hexagonal GaN, nearest-neighbor Mn(Ga)–O(N) pair, charge 0, spin 5/2, about Cs symmetry, nucleus: Ga with 4 N at 1.92 to 1.96 Å, 3.17 Å from the atom with the most spin, mean of 2 alike / PBEsol on HSE06 geometries (remark: the isotropic part lacks core polarization) / A_iso(⁶⁹Ga): 10.1 MHz / axial hyperfine coupling constant b of ⁶⁹Ga (with A∥ = a + 2b): 0.71 MHz
the gas-phase oxidative addition Rh(C2H4)(acac) + CH4 → RhH(C2H4)(acac)(CH3), acac: acetylacetonate / r²SCAN-D4//ωB97X-D3(BJ) (remark: the same calculation in ωB97M-V missed its lab check on transition metals' reaction enthalpies) / enthalpy of reaction at 298 K: -34.4 kJ/mol
F on O's site in amorphous InGaZnO4 (cooled at 3 K/ps), at an O site originally bonded to Zn at 1.99 Å, In at 2.03 Å, In at 2.05 Å / hybrid DFT (HSE06) (remark: a learned potential made the glass; not checked against measurements; one site in one model) / Fermi level, counted upwards from the conduction band minimum, at which the ion takes two electrons and parts into a neutral O vacancy and a distant ion (charge +1): 0.28 eV
vacuum-separated ZrO2 (111) slab containing 6 cation layers and constructed from the monoclinic structure (space group P21/c), bare, doped with 1 Al for Zr and 1 interstitial H per 49 Å² cell, dopants in the second cation layer / r²SCAN on r²SCAN+rVV10 geometries (remark: not checked against measurements) / energy to incorporate Al from α-Al₂O₃ and H2O while expelling monoclinic ZrO2: 0.742 eV per Al / Δ(E_vac,near − E_vac,far) on doping (faces near to and far from the dopants): 0.24 eV
ordered Hf0.5Zr0.5O2 (#7), nearest-neighbor La(Zr)–Ti(Hf) pair, polar orthorhombic phase, Hf and Zr in alternate (001) planes, charge -2, spin 1/2, about C1 symmetry, nucleus: Ti with 7 O at 1.92 to 2.48 Å, part of the defect and with the most spin / r²SCAN on HSE06 geometries (remark: transition-metal guests' couplings missed their lab check; much of the isotropic part may be the PAW potential's error; the orbital term is left out, and may be large; in a test radical the isotropic part was over 25% off the all-electron value) / isotropic hyperfine parameter a for ⁴⁷Ti: 26.9 MHz
Ni (Fm-3m), Br trapped at a vacancy, ferromagnetic, vacancies in equilibrium, under 1 bar of Br2, if no compound forms / RPBE (remark: not checked against measurements) / log10 of the bromine solubility (atoms per host atom) at 100 °C: -41.3 / log10 of the bromine solubility (atoms per host atom) at 400 °C: -24.5 / log10 of the bromine solubility (atoms per host atom) at 800 °C: -16.7
bare (110)-oriented tantalum surface, W atom (in C4O4W; bonded to 4 C, and to 2 Ta of the surface) of the adsorbed product of the step W(CO)5* → W(CO)4* + CO* (earlier: W(CO)6 dissociates at its bond to CO), coverage 0.81 per nm² / r²SCAN ΔSCF on r²SCAN+rVV10 geometries (remark: its lab check passed, but had no case like this; its calibration, in a metal, may not carry over; the product may have lower forms; less sure for a transition metal in a compound) / binding energy of the W 4f7/2 photoemission line (zero at the Fermi level, calibrated using one measured line): 31.25 eV
amorphous Ga2O3, O atom (bonded to 3 Ga at 1.84 to 1.97 Å), defect-free, quenched sample 6 / DFT (r2SCAN) (remark: such values missed their lab check; a learned potential made the glass) / ¹⁷O quadrupolar coupling constant C_Q: 7.15 MHz / electric field gradient asymmetry parameter: 0.47
one cadmium atom on an unsupported 1H-phase MoTe2 monolayer with one tellurium vacancy on the upper side / rev-vdW-DF2 on r²SCAN+rVV10 geometries (remark: not checked against measurements; assumes that the spin changes freely) / ΔE‡ for downward passage through the sheet, relative to the landing site on the upper face: 3.20 eV / crossing barrier from the lower face to the upper face, with the landed adatom as initial state: 2.48 eV
wurtzite AlN (P63mc), B on Al's site next to B on Al's site, charge +1, spin 1/2, about C1 symmetry, nucleus: B with 4 N at 1.60 to 1.66 Å, part of the defect, 1.6 Å from the atom with the most spin / r²SCAN on HSE06 geometries (remark: in a test radical the isotropic part was over 25% off the all-electron value) / isotropic ¹¹B hyperfine coupling constant: -26.4 MHz / ¹¹B anisotropic hyperfine constant b (A∥ = a + 2b): 2.38 MHz
diamond (C), nearest-neighbor Be(C)–Sn(C) pair, charge +1, spin 1/2, about Cs symmetry, nucleus: C with 4 C at 1.53 to 1.55 Å, 2.36 Å from the atom with the most spin, mean of 2 alike / r²SCAN on HSE06 geometries / net unpaired spin inside the atomic Voronoi polyhedron: 0.018 electrons
gaseous Si(NCO)2, name: bis(isocyanato)silicon / binary-encounter-Bethe (BEB) theory on G0W0 levels//ωB97X-D3(BJ) (remark: not checked against measurements) / electron energy at the ionization cross section maximum: 84 eV